Computed values

compound	symmetry	system	method	result
monoclinic BaSbAs	#11	-	r2SCAN+rVV10	formation energy -1.0 eV per atom
rhombohedral Bi4CuRh4SnIr3Te3Se8	#146	temperature: 300	r2SCAN+rVV10	lattice thermal conductivity along c at 300 K by the Boltzmann equation in r2SCAN 2.83 W/(m K)
KBaBi	Pnma	(102) surface	r2SCAN+rVV10	surface energy 0.5 J/m²
orthorhombic ScMo2C2H(0 1 0) surface	#71	-	PBEsol	surface energy 1.9 J/m²
monoclinic GaN3	#15	-	HSE06	formation energy 0.6 eV per atom
Sc2Cu2Si3	Cmcm	-	r2SCAN	resistivity at 300 K of a square wire 8 nm wide in r2SCAN, with any correction for spin-orbit coupling 41.5 μΩ cm; Drude lifetime of the electrons at 300 K in r2SCAN, with any correction for spin-orbit coupling 19.4 fs; phonon-limited resistivity at 77 K by Ziman's formula in r2SCAN, with any correction for spin-orbit coupling 3.26 μΩ cm; plasma energy in r2SCAN, with any correction for spin-orbit coupling 2.93 eV; rise of the phonon-limited resistivity with temperature at 300 K 0.394 % per K; ratio of the highest to the lowest resistivity by direction in r2SCAN, with any correction for spin-orbit coupling 2.83
trigonal Sb2TeSe2	#164	temperature: 600, bands: hse06, carriers: holes, doping: 19	phonons at Γ and the response to a field (r2SCAN+rVV10)	static permittivity, as AMSET was given it 170.0; polar phonon's effective energy 21 meV
NaCaLa6Al12Th8Si12O20	R-3m	gap: HSE06, wavelength: 365, period: 100, width: 30, height: 150	r2SCAN, with independent particles	film's refractive index n at 365 nm 3.17; film's extinction coefficient k at 365 nm 2.09